With DFT-r2SCAN, we obtain for Pt₂MnZr (space group I4/mmm) an absorptive part of the interband relative permittivity at 3 eV of 15 and an absorptive part of the interband relative permittivity at 5 eV of 12.

With DFT-r2SCAN, we obtain for GaRh₄Y₂Ge₃ (space group P-4m2) (remark: metallic, and in good metals electrons carry most of the heat) a K/G of 4.05, a vl of 4.92 km/s, a transverse speed of sound of 2.12 km/s, a mean sound velocity vm of 2.39 km/s, a ΘD of 274 K and a minimum lattice contribution to the thermal conductivity of 0.76 W/m-K.

Calculations on CoMn (space group Pm-3m) with DFT-r2SCAN yield an absorptive part of the interband relative permittivity at 0.5 eV of 31, an absorptive part of the interband relative permittivity at 0.75 eV of 31, an absorptive part of the interband relative permittivity at 1 eV of 21, an absorptive part of the interband relative permittivity at 1.25 eV of 15, an absorptive part of the interband relative permittivity at 1.5 eV of 12 and an absorptive part of the interband relative permittivity at 2 eV of 14.

With r²SCAN+U, we obtain for UK₃F₇ (space group I4₁/a) a magnetic moment per atom of 0.2 Bohr magnetons per atom.

Calculations on BiSnPd₄Mg₂ (space group R-3m) with DFT-r2SCAN yield a mean imaginary part of the interband dielectric function from 800 to 2500 nm of 19.

Calculations on Ni₄Y₂GeSi₃ (space group P-4m2) with DFT-r2SCAN yield an avg. Bader vol. (Y) of 14.3 Å³, an avg. Bader vol. (Ni) of 14.6 Å³, an avg. Bader vol. (Ge) of 15.9 Å³ and an avg. Bader vol. (Si) of 15.5 Å³.

Calculations on HgCuBa₂O₄ (space group P4/mmm) with r²SCAN+U yield a magnetic moment per atom of 0.0 Bohr magnetons per atom.

With r²SCAN+rVV10, we obtain for C6H12N2O7P2 (space group P-1) a calculated min. direct gap of 4.82 eV.